Simulation summary

Calculations on K7BiTe2 in Immm with r2SCAN+rVV10 yield a total magnetic moment per atom of 0.00 μ_B/atom. Calculations on trigonal AlIr3FeLi in P3m1 with DFT (r2SCAN) yield an average volume per atom of 12.9 Å^3/atom. With r2SCAN+rVV10, we obtain for rhombohedral InHoTe2 in R-3m a shear modulus of elasticity of 23 GPa and an E-modulus of 56 GPa. With hybrid DFT (HSE06), we obtain for LiCuZnTe2 in P3m1 an E_f of -0.59 eV atom⁻¹. With r2SCAN+D4, we obtain for triclinic GeH2TeO6 in P1 a shear modulus of elasticity of 32 GPa and an E-modulus of 82 GPa. Calculations on orthorhombic ordered InAs0.6P0.4 in Cmc21 with DFT (r2SCAN) yield an E_f of -0.38 eV atom⁻¹. With DFT (r2SCAN), we obtain for trigonal Ru9Li in P-3m1 a Wulff-shape surface energy Σγ_hkl A_hkl/ΣA_hkl of 1.38 J m⁻², a proportion of the equilibrium particle surface occupied by the dominant facet type of 67 %, a flatness of the Wulff polyhedron of 3.81, an elongation of the equilibrium morphology of 1, an ECS sphericity of 0.67 and an E_form (5 nm NP) of 0.245 eV atom⁻¹. With DFT (r2SCAN), we obtain for trigonal TiMn2N3 in P-3m1 a total magnetic moment per atom of 0.00 μ_B/atom.